At the r2SCAN+U level, CuMnO2 (No. 12) shows a Mn quadrupolar coupling magnitude of 19.6 MHz, a frequency of the uppermost Mn NQR line of 5.78 MHz, a zz component of the O electric-field-gradient tensor in its principal axis system of -3.50 ×10²¹ V/m², a ηQ(O) of 0.77, an O quadrupolar coupling magnitude of 2.17 MHz and a frequency of the uppermost O NQR line of 0.596 MHz.

According to r²SCAN, BaPdCuGe2 (I-4m2) has a Pd quadrupolar coupling magnitude of 49.1 MHz, a frequency of the uppermost Pd NQR line of 14.7 MHz, a zz component of the Cu electric-field-gradient tensor in its principal axis system of 0.90 ×10²¹ V/m², a ηQ(Cu) of 0.00, a Cu quadrupolar coupling magnitude of 4.80 MHz and a frequency of the uppermost Cu NQR line of 2.40 MHz.

At the r2SCAN+rVV10 level, GdBiO2Br2 (No. 99) shows a Bi quadrupolar coupling magnitude of 120 MHz, a frequency of the uppermost Bi NQR line of 19.9 MHz, a zz component of the O electric-field-gradient tensor in its principal axis system of -3.90 ×10²¹ V/m², a ηQ(O) of 0.90, an O quadrupolar coupling magnitude of 2.42 MHz and a frequency of the uppermost O NQR line of 0.650 MHz.

At the r²SCAN level, HfTiIr (No. 74) shows a Ti quadrupolar coupling magnitude of 18.1 MHz and a frequency of the uppermost Ti NQR line of 3.87 MHz.